{"formula": "a-In–Ga–Zn–O with cation ratio In:Ga:Zn = 4:1:1", "case": "In atom (bonded to 5 O; 3.14 Å from the defect) at an O vacancy (charge 0; the missing O was bonded to 3 In; nearest metals In at 1.7 Å, In at 2.1 Å, In at 2.5 Å, In at 3.1 Å and In at 3.1 Å)", "xc": "HSE06 on r²SCAN geometries", "remark": "such values missed their lab check, which had only other elements; a learned potential made the glass; it may ionize in a larger cell", "C_Q (e²qQ/h) of ¹¹⁵In [MHz]": -297}
{"formula": "amorphous In-Zn oxide (In:Zn = 5:1)", "case": "In atom (bonded to 6 O; to 5 O without the defect; 3.02 Å from the defect) at interstitial H (charge -1; as a hydroxyl; nearest metals In at 2.6 Å, In at 3.0 Å, In at 3.0 Å, In at 3.3 Å and In at 3.3 Å)", "xc": "r²SCAN", "remark": "such values missed their lab check, which had only other elements; a learned potential made the glass; the structure isn't a minimum in HSE06; it may ionize in a larger cell; metals trap two of the electrons, and in HSE06 such forms are almost never as stable as charge +1; includes a lasting rearrangement of the glass", "C_Q (e²qQ/h) of ¹¹⁵In [MHz]": -245, "asymmetry parameter of the nuclear quadrupole interaction": 0.47}
{"formula": "amorphous InZnO_x (In/Zn = 2/1)", "case": "In atom (bonded to 5 O at 2.07 to 2.20 Å), pristine, quenched model 4", "xc": "HSE06 on r²SCAN geometries", "remark": "such values missed their lab check, which had only other elements; a learned potential made the glass", "C_Q (e²qQ/h) of ¹¹⁵In [MHz]": 201}
{"formula": "amorphous In-Ga-Zn oxide (In:Ga:Zn = 2:1:3)", "case": "In atom (bonded to 5 O; to 6 O without the defect; 3.34 Å from the defect) at an O vacancy (charge +2; the missing O was bonded to 3 In and 1 Ga; nearest metals In at 2.2 Å, In at 2.3 Å, In at 2.5 Å, Ga at 2.6 Å and Ga at 3.1 Å)", "xc": "LAK on r²SCAN geometries", "remark": "such values missed their lab check, which had only other elements; a learned potential made the glass; the sign means little, as η is near 1", "C_Q (e²qQ/h) of ¹¹⁵In [MHz]": -195}
{"formula": "a-In–Ga–Zn–O with cation ratio In:Ga:Zn = 2:1:1", "case": "In atom (bonded to 6 O; 2.74 Å from the defect) at interstitial H (charge +1; as a hydroxyl; nearest metals Zn at 2.5 Å, In at 2.5 Å, Ga at 2.7 Å, In at 2.7 Å and In at 2.9 Å)", "xc": "HSE06 on r²SCAN geometries", "remark": "such values missed their lab check, which had only other elements; a learned potential made the glass; includes a lasting rearrangement of the glass", "C_Q (e²qQ/h) of ¹¹⁵In [MHz]": 182}
{"formula": "a-In–Ga–Zn–O with cation ratio In:Ga:Zn = 2:3:1", "case": "In atom (bonded to 6 O; 3.44 Å from the defect) at an O vacancy with one H 5.5 Å away (charge +1; as H on metal; the missing O was bonded to 1 In and 2 Ga; the metals nearest to the vacant site are Ga at 1.8 Å, Ga at 2.1 Å, In at 2.3 Å, Ga at 2.8 Å and Ga at 3.3 Å)", "xc": "r²SCAN", "remark": "such values missed their lab check, which had only other elements; a learned potential made the glass", "C_Q (e²qQ/h) of ¹¹⁵In [MHz]": -298, "asymmetry parameter of the nuclear quadrupole interaction": 0.69}
{"formula": "amorphous InGaO_x (In/Ga = 2/1)", "case": "In atom (bonded to 6 O; 3.75 Å from the defect) at an O vacancy (charge 0; the missing O was bonded to 2 In and 1 Ga; nearest metals In at 1.6 Å, Ga at 1.7 Å, In at 2.6 Å, In at 3.3 Å and In at 3.6 Å)", "xc": "r²SCAN", "remark": "such values missed their lab check, which had only other elements; a learned potential made the glass", "C_Q (e²qQ/h) of ¹¹⁵In [MHz]": -217, "asymmetry parameter of the nuclear quadrupole interaction": 0.26}
{"formula": "amorphous In2O3", "case": "In atom (bonded to 6 O; to 5 O without the defect; 3.44 Å from the defect) at an O vacancy holding two H (charge +2; as one H on metal and a hydroxyl; the missing O was bonded to 3 In; nearest metals In at 2.2 Å, In at 2.3 Å, In at 2.4 Å, In at 3.2 Å and In at 3.2 Å)", "xc": "r²SCAN", "remark": "such values missed their lab check, which had only other elements; a learned potential made the glass", "C_Q (e²qQ/h) of ¹¹⁵In [MHz]": -324, "asymmetry parameter of the nuclear quadrupole interaction": 0.44}
{"formula": "a-In–Ga–Zn–O with cation ratio In:Ga:Zn = 1:1:2", "case": "In atom (neighbours O at 2.05, 2.11, 2.17, 2.25, 2.27 and 2.55 Å; nearest metal Zn at 3.14 Å; 2.74 Å from the defect) at interstitial H (charge +1; as a hydroxyl; nearest metals Zn at 2.4 Å, In at 2.6 Å, In at 2.7 Å, Zn at 2.9 Å and Zn at 3.0 Å)", "xc": "r²SCAN", "remark": "such values missed their lab check, which had only other elements; a learned potential made the glass", "C_Q (e²qQ/h) of ¹¹⁵In [MHz]": -337, "asymmetry parameter of the nuclear quadrupole interaction": 0.83}
{"formula": "amorphous InZnO_x (In/Zn = 1/2)", "case": "In atom (bonded to 5 O at 2.08 to 2.25 Å), pristine, quenched model 6", "xc": "r²SCAN", "remark": "such values missed their lab check, which had only other elements; a learned potential made the glass", "C_Q (e²qQ/h) of ¹¹⁵In [MHz]": 223, "asymmetry parameter of the nuclear quadrupole interaction": 0.77}
{"formula": "amorphous InGaO_x (In/Ga = 1/2)", "case": "In atom (with a share of the trapped electrons; neighbours O at 2.12, 2.18, 2.20 and 2.26 Å; nearest metal In at 2.92 Å; 3.71 Å from the defect) at interstitial H (charge -1; as a hydroxyl; nearest metals In at 2.5 Å, In at 2.5 Å, In at 2.5 Å, Ga at 2.9 Å and Ga at 3.1 Å)", "xc": "LAK on r²SCAN geometries", "remark": "such values missed their lab check, which had only other elements; a learned potential made the glass; metals trap two of the electrons, and in HSE06 such forms are almost never as stable as charge +1; includes a lasting rearrangement of the glass", "C_Q (e²qQ/h) of ¹¹⁵In [MHz]": -202, "asymmetry parameter of the nuclear quadrupole interaction": 0.77}
{"formula": "amorphous In-Zn oxide (In:Zn = 1:5)", "case": "In atom (with a share of the trapped electrons; neighbours O at 2.03, 2.26, 2.27 and 2.37 Å; nearest metal Zn at 2.72 Å; 5.41 Å from the defect) at interstitial H (charge -1; as a hydroxyl; nearest metals Zn at 2.4 Å, Zn at 2.4 Å, Zn at 2.6 Å, Zn at 2.8 Å and In at 2.9 Å)", "xc": "LAK on r²SCAN geometries", "remark": "such values missed their lab check, which had only other elements; a learned potential made the glass; it may ionize in a larger cell; metals trap two of the electrons, and in HSE06 such forms are almost never as stable as charge +1", "C_Q (e²qQ/h) of ¹¹⁵In [MHz]": -359, "asymmetry parameter of the nuclear quadrupole interaction": 0.33}
{"formula": "a-In–Ga–Zn–O with cation ratio In:Ga:Zn = 5:1:3", "case": "In atom (bonded to 5 O; to 6 O without the defect; 2.15 Å from the defect) at an O vacancy (charge 0; the missing O was bonded to 1 In, 1 Ga and 1 Zn; nearest metals Ga at 1.4 Å, Zn at 1.6 Å, In at 2.1 Å, Zn at 3.3 Å and Zn at 3.4 Å)", "xc": "r²SCAN", "remark": "such values missed their lab check, which had only other elements; a learned potential made the glass", "C_Q (e²qQ/h) of ¹¹⁵In [MHz]": 256, "asymmetry parameter of the nuclear quadrupole interaction": 0.70}
{"formula": "non-crystalline InGaZnO₄ formed by cooling at 3 kelvin per picosecond", "case": "In atom (bonded to 6 O; 3.65 Å from the defect) at an O vacancy with one H 2.3 Å away (charge -1; as H on metal; the missing O was bonded to 2 In and 1 Ga; the metals nearest to the vacant site are Ga at 1.4 Å, In at 1.8 Å, In at 2.2 Å, Ga at 3.3 Å and Zn at 3.5 Å)", "xc": "LAK on r²SCAN geometries", "remark": "such values missed their lab check, which had only other elements; a learned potential made the glass; metals trap two of the electrons, and in HSE06 such forms are almost never as stable as charge +1", "C_Q (e²qQ/h) of ¹¹⁵In [MHz]": 225}
{"formula": "a-In–Ga–Zn–O with cation ratio In:Ga:Zn = 10:1:1", "case": "In atom (bonded to 5 O at 2.03 to 2.27 Å), pristine, quenched model 7", "xc": "r²SCAN", "remark": "such values missed their lab check, which had only other elements; a learned potential made the glass", "C_Q (e²qQ/h) of ¹¹⁵In [MHz]": 123, "asymmetry parameter of the nuclear quadrupole interaction": 0.56}
{"formula": "amorphous In-Ga oxide (In:Ga = 1:1)", "case": "In atom (neighbours O at 2.05, 2.06, 2.08, 2.21 and 2.35 Å; nearest metal In at 3.01 Å; 2.61 Å from the defect) at interstitial H (charge +1; as a hydroxyl; nearest metals In at 2.6 Å, In at 2.6 Å, In at 3.0 Å, In at 3.4 Å and In at 3.4 Å)", "xc": "r²SCAN", "remark": "such values missed their lab check, which had only other elements; a learned potential made the glass", "C_Q (e²qQ/h) of ¹¹⁵In [MHz]": 307, "asymmetry parameter of the nuclear quadrupole interaction": 0.60}
{"formula": "a-In–Ga–Zn–O with cation ratio In:Ga:Zn = 5:1:6", "case": "In atom (bonded to 5 O; 3.09 Å from the defect) at interstitial H (charge +1; as a hydroxyl; nearest metals Ga at 2.4 Å, In at 2.6 Å, Zn at 2.9 Å, In at 3.1 Å and In at 3.2 Å)", "xc": "r²SCAN", "remark": "such values missed their lab check, which had only other elements; a learned potential made the glass", "C_Q (e²qQ/h) of ¹¹⁵In [MHz]": 213, "asymmetry parameter of the nuclear quadrupole interaction": 0.56}
{"formula": "amorphous InGaO_x (In/Ga = 3/1)", "case": "In atom (bonded to 5 O; 3.93 Å from the defect) at an O vacancy with one H 3.6 Å away (charge -1; as H on metal; the missing O was bonded to 3 In and 1 Ga; the metals nearest to the vacant site are Ga at 1.3 Å, In at 1.7 Å, In at 2.6 Å, In at 2.6 Å and In at 3.7 Å)", "xc": "LAK on r²SCAN geometries", "remark": "such values missed their lab check, which had only other elements; a learned potential made the glass; metals trap two of the electrons, and in HSE06 such forms are almost never as stable as charge +1", "C_Q (e²qQ/h) of ¹¹⁵In [MHz]": -151}
{"formula": "amorphous In-Zn oxide (In:Zn = 1:3)", "case": "In atom (bonded to 6 O; to 5 O without the defect; 3.05 Å from the defect) at an O vacancy with one H 3.4 Å away (charge -1; as H on metal; the missing O was bonded to 3 In and 1 Zn; the metals nearest to the vacant site are In at 1.7 Å, Zn at 2.0 Å, Zn at 2.2 Å, Zn at 2.7 Å and Zn at 3.0 Å)", "xc": "r²SCAN", "remark": "such values missed their lab check, which had only other elements; a learned potential made the glass; it may ionize in a larger cell; metals trap two of the electrons, and in HSE06 such forms are almost never as stable as charge +1", "C_Q (e²qQ/h) of ¹¹⁵In [MHz]": 271, "asymmetry parameter of the nuclear quadrupole interaction": 0.55}
{"formula": "amorphous In-Ga-Zn oxide (In:Ga:Zn = 3:2:1)", "case": "In atom (bonded to 5 O; 3.61 Å from the defect) at an O vacancy (charge +2; the missing O was bonded to 1 In, 1 Ga and 2 Zn; nearest metals In at 2.2 Å, Zn at 2.3 Å, Ga at 2.5 Å, Zn at 2.6 Å and In at 3.6 Å)", "xc": "LAK on r²SCAN geometries", "remark": "such values missed their lab check, which had only other elements; a learned potential made the glass; includes a lasting rearrangement of the glass", "C_Q (e²qQ/h) of ¹¹⁵In [MHz]": -172}
{"formula": "a-In–Ga–Zn–O with cation ratio In:Ga:Zn = 3:1:1", "case": "In atom (bonded to 6 O; to 5 O without the defect; 2.61 Å from the defect) at interstitial H (charge +1; as a hydroxyl; nearest metals Ga at 2.4 Å, In at 2.6 Å, Ga at 2.6 Å, In at 2.9 Å and In at 2.9 Å)", "xc": "HSE06 on r²SCAN geometries", "remark": "such values missed their lab check, which had only other elements; a learned potential made the glass", "C_Q (e²qQ/h) of ¹¹⁵In [MHz]": 294}